Simulation summary

Task: estimate the PBEsol on HSE06 geometries result for a B dopant on an Al site adjacent to interstitial N in wurtzite AlN (charge 0, spin 1/2, about Cs symmetry, nucleus: Al with 5 N at 1.92 to 2.07 Å, 2.07 Å from the atom with the most spin) (remark: the isotropic part lacks core polarization).
Answer: a_iso(²⁷Al) -9.37 MHz and b(²⁷Al) = (A∥ − A_iso)/2 0.52 MHz

Q: What does r²SCAN on HSE06 geometries give for a Bi dopant on an Al site in alpha-Al₂O₃ (R3̄c, #167) (charge -1, spin 1/2, about C3 symmetry, nucleus: Al with 6 O at 1.88 to 1.99 Å, 3.2 Å from the atom with the most spin) (remark: the isotropic part lacks core polarization)?
A: The a_iso(²⁷Al) is 1.21 MHz and the b(²⁷Al) = (A∥ − A_iso)/2 is 2.14 MHz.